| compound | system | theory | remark | result |
|---|---|---|---|---|
| cubic SrTl(110) on top of zinc-blende BeTe(110) | - | r2SCAN+rVV10 | this method failed a lab check: work of separation | work of separation (WoS) 0.78 J/m² |
| YAu on a β-Ga$_{2}$O$_{3}$(-201) substrate | - | r2SCAN | - | interfacial energy γ -4.68 J/m² |
| BaTiO3/La0.5Bi0.5ScO3 on La0.5Bi0.5ScO3(001) | - | a dielectric-dependent hybrid + SOC | this method failed a lab check: barrier for electrons | CBM of the second layer relative to the first layer 1.320 eV |
| orthorhombic Fe$_{3}$Al$_{2}$Si$_{4}$(010) on top of orthorhombic Sr$_{3}$GeO(100) | - | r2SCAN+rVV10 | this method failed a lab check: work of separation | work of separation (WoS) 1.41 J/m² |
| NbY on amorphous Al2O3 | - | r2SCAN | a learned potential made the glass; this method failed a lab check: effective work function on HfO₂ | Φ$_{m}$,eff 3.343 eV |
| orthorhombic YF$_{3}$(010) on a monoclinic BaBiO$_{3}$(010) substrate | - | r2SCAN+rVV10 with HSE06 band edges | - | VBM of the film relative to the substrate -4.46 eV; CBM of the film relative to the substrate 5.26 eV |
| VSi$_{2}$ on a Ge(110) substrate | - | r2SCAN | - | interfacial energy γ 1.60 J/m² |
| CuZn(110)–Ru-terminated RuSi(111) (caesium chloride type) interface | - | r2SCAN+rVV10 | - | interfacial cleavage energy 3.04 J/m²; work of adhesion (capped at twice the metal surface energy) 3.04 J/m²; Young–Dupré contact angle 28 deg; equilibrium interface separation d$_{eq}$ 1.85 Å |
| Im-3m Mo(111) on P21/c Ba2Bi2O5(10-1) | - | r2SCAN+rVV10 | - | shortest distance across the interface 1.88 Å; interface dipole potential step ΔV 2.20 eV |
| TiAl(101)–TiO2-terminated SrTiO$_{3}$(001) (cubic perovskite type) interface | - | r2SCAN+rVV10 | this method failed a lab check: a work of adhesion's change between two substrates | interfacial cleavage energy 2.05 J/m²; work of adhesion (capped at twice the metal surface energy) 2.05 J/m²; Young–Dupré contact angle 90 deg |
| Hf$_{2}$Pd on a diamond(100) substrate | - | r2SCAN with HSE06 band edges | this method failed its lab check | electron Schottky barrier 3.87 eV; hole Schottky barrier 1.43 eV |
| Cmcm Pd3Te2(010) on Pm-3n V3Ge(110) | - | r2SCAN+rVV10 | - | work of separation (WoS) 3.84 J/m²; shortest distance across the interface 2.53 Å; work function of the film minus that of the substrate 1.08 eV |
| NbN on 4H-SiC(000-1) | - | r2SCAN with HSE06 band edges | this method failed its lab check | electron Schottky barrier 1.23 eV; hole Schottky barrier 1.90 eV |
| P-3m1 La2O2S(01-11) on Pna21 MgSiN2(100) | - | r2SCAN+rVV10 | - | work of separation (WoS) 1.45 J/m²; shortest distance across the interface 1.66 Å; interface dipole potential step ΔV -0.92 eV |
| carbon replacing silicon at the interface between ZrSi$_{2}$(010) and Si(001) | incorporated dose: 1.69x10^14 at/cm2 | r2SCAN | another sort of site lies lower; the contact is strongly strained; a lone dopant may differ; an idealized interface; this method failed its lab check | segregation energy relative to bulk silicon -0.25 eV; E$_{seg}$ (relative to bulk ZrSi$_{2}$) -1.37 eV; transfer energy from bulk Si to bulk ZrSi$_{2}$ 1.12 eV |
| Pm-3m ScPd3(110) on P6322 CaTa4O11(11-20) | - | r2SCAN+rVV10 | - | shortest distance across the interface 2.01 Å; interface dipole potential step ΔV -1.60 eV |